First-principles data

HSE (33% exact exchange) defect energies in mass action gives ZnTe grown at 1000 °C and anion share 1 with Li and S doping concentrations of 10^18.85 and 10^20.7 cm⁻³ (remark: in holes, at the solubility limit) a log10 of the doping limit in cm⁻³ of 19.84.
r²SCAN gives ZrRb2O3 (P63/mcm, hexagonal) a ρ of 5.09 g cm⁻³, a decomposition energy (negative if stable) of 82 meV per atom and an atomization energy per atom of 5.20 eV/atom.
HSE (33% exact exchange) defect energies in mass action gives SnS with 10^18.41 sodium dopant atoms per cubic centimetre, synthesized at 300 °C with the anion share set to 1 (remark: an upper limit) a log10 of the compensating charge density in cm⁻³ of 12.
r²SCAN gives NiNbSi (Pnma, orthorhombic) a volume of 13 A^3/atom.
r²SCAN predicts that AlScCO(10-10) (P63mc, hexagonal) has a specific surface energy of 1.6 J m-2.
VASP (PBEsol with hybrid band edges) gives a crystal of WS2 with niobium doping of 10^20.7 per cm³, thermally annealed at 600 °C following 1100 °C growth at anion share 1 under hydrogen at 10^−4 bar (remark: hydrogen from H2 or its compound with the anion, whichever gives it the lower chemical potential; in holes, at the solubility limit) a log10 of the doping limit in cm⁻³ of 20.42.
GGA-PBEsol predicts that InAs on +1%-strained In4PAs3 (cation first) has a magnitude of the barrier strain of 0.133 %.
r²SCAN gives the (116) surface of IrPt5Sn2 (I4mm) a specific surface energy of 1.2 J m-2.
ΔSCF r2SCAN with transition dipole from the orbitals gives the neutral OV center in 3C-SiC under (+1.5, +1.5, −1)% strain a τ_rad of 37.7 ns.
r²SCAN predicts that Au3Zr (Pmmn, orthorhombic) has a volume of 18 A^3/atom.
r²SCAN predicts that Cr2La3N6 (I4/mmm, tetragonal) (non-spin-polarized) has a ρ of 6.82 g cm⁻³, an atomization energy per atom of 5.47 eV/atom and a DOS at the Fermi level of 0.618 per eV per atom.
r²SCAN predicts that ZrBa3O5 (P4/mmm, tetragonal) has a volume of 18 A^3/atom.
r²SCAN predicts that ZnCs3H5 (I4/mcm, tetragonal) has a ρ of 3.75 g cm⁻³, a decomposition energy (negative if stable) of 0 meV per atom and an atomization energy per atom of 2.01 eV/atom.
r²SCAN gives Mg4YCa2Ge4(0 1 1) (Immm, orthorhombic) a specific surface energy of 0.7 J m-2.
r²SCAN predicts that CaCu5-type Cu5La(11-21) has a specific surface energy of 1.3 J m-2.
r2SCAN+rVV10 predicts that TiMgBi2O6(1 1 2) (I4mm, tetragonal) has a depth of the valence band maximum below the vacuum level in semilocal DFT of 5.90 eV and an electron affinity (semilocal DFT) of 4.00 eV.
Our DFT code (PBEsol) gives HfO2: polar orthorhombic HfO2 with 1 Al, 1 La and 1 O added, and 2 Hf removed, in charge state −2, structure 71be2e an E − E_start of -0.25 eV.
Our DFT code (PBE) predicts that Ir on 3-plane MgSe on InP(110) has a Φ_Bn of 0.597 eV, a log₁₀ D(E_midgap) of 12.25 per eV and cm² and a work of separation of 0.940 J m-2.
Our DFT code (PBE) predicts that the Os3Sn/Os(0001) system under conditions of 160 °C and 10000 Pa has an E_act for OH + H of 0.83 eV.
r²SCAN predicts that interstitial H in NbGeAs (P4/nmm) has an interstitial hydrogen binding energy of -1.24 eV, an excess volume of the cell with one added H atom over the pristine cell of 6.7 Å³ and a net cell magnetic moment change ΔM for one added H atom of 0.00 μB.
a learned potential, which relaxed it where DFT didn't predicts that PbPdHf (P-3m1, trigonal) has a MLFF-relaxed volume of 21.78 A^3/atom, a formation energy from geometry optimization with a machine learning interatomic potential alone of -0.429 eV/atom and a ML-predicted energy above hull at the ML-relaxed geometry of 109 meV per atom.
Our DFT code (PBEsol) predicts that Si: silicon with 1 Pt and 3 H added, in charge state +1, structure ebbbb4 has an E − E_start of 0.60 eV.
r²SCAN gives NaLuF4 (P4/mmm) an E_f of -3.9 eV/atom.
Our DFT code (r2SCAN) gives AlSb with 33% GaSb, doped with 10^19.9 cm⁻³ Zn, grown at 700 °C with anion share 0.6 a decimal logarithm of the hole number density per cubic centimetre of 19.90, a thermal ionisation energy of the acceptor of 0.0259 eV, a log10 of the compensating charge density in cm⁻³ of 14.44 and a solute supersaturation Δμ of -0.361 eV.
Our DFT code (PBE) predicts that the Pt overlayer on Os(0001) at a temperature of 300 °C and a pressure of 100 Pa (remark: counted from water less hydrogen) has an energy of adsorbed oxygen of 1.82 eV.
r²SCAN gives MgSO4 (Pnma, orthorhombic) a magnetization M of 0.0 μB per atom.
VASP (PBEsol with hybrid band edges) gives Li-doped (10^16.5 cm⁻³) CuI alloyed with 20% CuBr and grown at 350 °C with an anion share of 1 a decimal logarithm of the hole number density per cubic centimetre of 19.19, a thermal ionisation energy of the acceptor of 0.167 eV and a log10 of the compensating charge density in cm⁻³ of 18.25.
HSE gives Na4SiO4 (P-1, triclinic) a calculated minimum vertical gap between the valence and conduction bands of 5.13 eV.
HSE06+D3 predicts that InHgIO6 (P321, trigonal) has an E_f of -0.7 eV/atom.
r2SCAN+rVV10 gives YH3(0001) (P63/mmc, hexagonal) a work function φ of 4.3 eV.
r²SCAN predicts that Be2ThN2 (P-3m1) has a B_0 of 190 GPa.
r²SCAN gives TiWRu2P2 (P21/m) a ρ of 10.13 g cm⁻³, an atomization energy per atom of 6.08 eV/atom and a DOS at the Fermi level of 0.453 per eV per atom.